Computed values

[GGA-PBE] Ti3Mn6ZnAl2 (space group Immm): volumetric mass density = 6.19 g cm⁻³, E_hull (compound itself excluded from the hull) = 70 meV per atom, cohesive energy = 4.15 eV/atom, N(E_F) = 0.53 per eV per atom
[r2SCAN+U] ErYbVO4 (space group P-42_1m, #113): volumetric mass density = 8.77 g cm⁻³, E_hull (compound itself excluded from the hull) = 87 meV per atom, N(E_F) = 0.68 per eV per atom
[r2SCAN+U] VO (space group R3m, #160): formation energy = -2.1 eV/atom; vs experiment: VO (face-centred cubic, Fm-3m): formation enthalpy -431.8 kJ/mol (298 K)
[r2SCANh] B2PN (space group I-42d, #122): formation energy = -0.5 eV/atom
[r²SCAN] Ca2CrOsO6 (space group P2_1/m, #11): V/N = 11 Å³ per atom
[HSE] RbHfOF3 (space group P-3m1): net magnetization = 0.0 μB per atom
[GGA-PBE] Gd2NiAu (space group Fm-3m): volumetric mass density = 10.62 g cm⁻³, E_hull (compound itself excluded from the hull) = 90 meV per atom, cohesive energy = 4.34 eV/atom, N(E_F) = 0.91 per eV per atom
[r²SCAN] LiNiGaF6 (space group P4_2nm, #102) (remark: the magnetic order is undecided): largest site-resolved magnetic moment = 1.73 μ_B, net magnetization = 0.25 T, E(lowest non-FM order) − E(FM) = 0.0 meV per magnetic atom
[HSEsol] Ge3SeS5 (space group Cc): V/N = 26 Å³ per atom
[r²SCAN] CaZnOS (space group P63mc): r2SCAN-calculated ε_inf = 4.44
[r2SCAN+D4] P2O2F4 (space group P-1, #2): net magnetization = 0.0 μB per atom
[HSE] NaZnH3 (space group C2/c, #15): calculated bandgap energy = 4.4 eV
[r²SCAN] Ba2ScO3F (space group I4mm): V/N = 17 Å³ per atom
[r²SCAN] HfPdSb (space group Pnma, #62): V/N = 19 Å³ per atom
[r²SCAN] FeRuTe4 (space group P2_1/c, #14): bulk modulus B = 106 GPa
[GGA-PBEsol] Th3P4-type Pa3As4: V/N = 22 Å³ per atom